4H-silicon carbide, complex of germanium incorporated on the silicon sublattice and titanium incorporated on the silicon sublattice, on the hexagonal site of Si and the quasi-cubic site of Si, net spin 0 μB at charge 0 and 1 μB at charge -1 / DD-r2SCAN (remark: the pair isn't bound at some charges; such barriers missed their lab check, and real ones can be far lower) / classical electron-capture energy barrier from the crossing of the configuration-coordinate curves, initial charge 0 0.00 eV / non-radiative electron-capture barrier by Marcus theory, starting from charge state 0 0.00 eV
ferroelectric orthorhombic hafnia, silicon incorporated on the hafnium sublattice, net spin 1 μB at charge -1 and 0 μB at charge -2 / HISS (remark: such barriers missed their lab check, and real ones can be far lower) / classical electron-capture energy barrier from the crossing of the configuration-coordinate curves, initial charge -1 0.01 eV / non-radiative electron-capture barrier by Marcus theory, starting from charge state -1 0.02 eV